DFT results

formula; space group; case; theory; calculated band gap [eV]
Hf2NbCN2; I4/mmm; -; DFT (LDA); 0.00
CaBa4Se3S2; Cm; on the lattice of CaPb4Se3S2; DFT-r2SCAN; 1.96